compound	case	method	remark	result
gaseous LaF	name: lanthanum monofluoride	binary-encounter-Bethe (BEB) theory on G0W0 levels//ωB97X-D3(BJ)	not checked against measurements; spin-contaminated	electron collisional ionisation rate coefficient in a Maxwellian plasma with kT_e = 2 eV 4.3e-15 m³/s; electron collisional ionisation rate coefficient in a Maxwellian plasma with kT_e = 3 eV 1.5e-14 m³/s; electron collisional ionisation rate coefficient in a Maxwellian plasma with kT_e = 5 eV 4.3e-14 m³/s; electron collisional ionisation rate coefficient in a Maxwellian plasma with kT_e = 10 eV 1.2e-13 m³/s
dissociation of adsorbed cyclo[CH(O)CHCHCHCHCH] into cyclo[CCHCHCH(O)CHCH]* and H* on Ir(100)	-	optB88-vdW//rev-vdW-DF2	not checked against measurements	reaction energy relative to isolated adsorbed species, without coadsorbate interactions 0.03 eV
hydrogen transfer to the surface (Si2H6* → SiH3SiH2* + H*) on Si-terminated C54-TiSi2(111) with an initial I adatom density of 5.9 nm⁻²	supercell area of 1.36 nm²	harmonic transition-state theory on rev-vdW-DF2	this method missed its lab check on clean surfaces' barriers; the layer has a lower arrangement that the search missed; the surface itself rearranges; the layer rearranges into a higher form than its reference, and a lower one may exist; any barrier to entering the layer is left out	log10 of the reactive uptake coefficient at 300 °C, excluding site blocking by the layer -5.6
bimolecular gas-phase insertion step SiHCl + WCl5 → W(SiHCl2)Cl4	-	ωB97M-V//ωB97X-D3(BJ)	this method missed its lab check on transition metals' reaction enthalpies; strong spin-orbit coupling is left out; the bond is only partly broken in the product	reaction enthalpy ΔHr (298 K) -213.7 kJ mol⁻¹; ΔGr at 1 bar and 100 °C -151.7 kJ mol⁻¹; ΔGr at 1 bar and 200 °C -134.9 kJ mol⁻¹; ΔGr at 1 bar and 300 °C -118.2 kJ mol⁻¹; ΔGr at 1 bar and 400 °C -101.6 kJ mol⁻¹
amorphous indium gallium zinc oxide with an atomic ratio of In:Ga:Zn = 1:3:6	O atom (of a hydroxyl; neighbours Zn at 2.02 Å (which has 4 O), Zn at 2.08 Å (4 O), In at 2.46 Å (5 O); H at 0.989 Å; 0.99 Å from the defect) at interstitial H (charge +1; as a hydroxyl; nearest metals Zn at 2.2 Å, Zn at 2.4 Å, Ga at 2.4 Å, In at 2.7 Å and Zn at 2.8 Å)	r2SCAN ΔSCF	a learned potential made the glass; without the cell's charged background, about 0.2 eV higher per unit of positive charge	core-electron binding energy shift ΔCEBE of O 1s from the O mean in the defect-free film 1.36 eV
hexagonal La2O3	defect pair of a vacancy on the La sublattice and a substitutional Hf impurity at the La site, charge +1, spin 1/2, about C1 symmetry, nucleus: O with 1 O at 1.33 Å and 2 La at 2.63 to 2.79 Å, part of the defect and with the most spin	HSE06 hybrid DFT	a lower, rearranged state exists	isotropic ¹⁷O hyperfine constant A_iso -42.4 MHz; anisotropic ¹⁷O hyperfine coupling constant b (A∥ = a + 2b) -97.0 MHz; e²qQ/h for ¹⁷O 16.9 MHz; electric field gradient asymmetry parameter 0.68; spin-up minus spin-down electron count in the atom's Voronoi cell 0.565 electrons; PAW-sphere s spin population of the atom 0.009 electrons
gallium zinc oxide (amorphous, 1 Ga per 2 Zn)	Zn atom (bonded to 4 O at 1.95 to 1.98 Å), defect-free, melt-quenched sample 4	r2SCAN meta-GGA	such values missed their lab check; a learned potential made the glass; the sign means little, as η is near 1	⁶⁷Zn quadrupole coupling constant (C_Q) 10.5 MHz; quadrupolar asymmetry parameter ηQ 0.97
additional lanthanum atom in the amorphous ZrSiO4 matrix	total charge +3, sample mean over the set of cells	DD-PBE0 on r2SCAN geometries	not checked against measurements; a learned potential made the glass	Em for migration 10 Å away from the lowest-energy site 3.23 eV